DFT results

We ran DFT-PBEsol on HfZr3Si4 (Pm) and found that its average distance from the Zr site to its 7 nearest neighbors is 2.761 Å.